Simulation summary

Compound & Space group & Case & Functional & Remark & Electron affinity (EA) [eV] \\
\hline
ordered InTe$_{0.25}$Se$_{0.25}$S$_{0.5}$ & Cm & atomically thin sheet, 2 layers & LDA & doubtful & 5.11 \\
ordered GaSe$_{0.25}$S$_{0.75}$ & Cm & atomically thin sheet, 1 layer & PBE+D3(BJ) & doubtful & 3.95 \\
AlN (aluminum nitride) & - & (110)-cut slab, about 11 Å thick, with In for the outermost Al & revPBE & - & 3.89 \\
Sb$_2$Se$_2$Te & R3m & atomically thin sheet, 1 layer & r²SCAN+D3(BJ) & doubtful & 4.07 \\
ordered GeS$_{0.5}$Se$_{0.5}$ & Pmc2$_1$ & atomically thin sheet, 3 layers & HSE06@PBE & doubtful & 3.25 \\
β-NaFeO2-type magnesium silicon nitride (100) surface & - & 5.3 Å film & PBEsol & - & 2.49 \\
ordered InAs$_{0.4}$Sb$_{0.6}$ (100) surface & I-4m2 & 9.2 Å film & LAK & - & 3.92 \\
BiSnSbTe$_4$ & C2/m & atomically thin sheet, 2 layers & rev-vdW-DF2 & - & 4.56 \\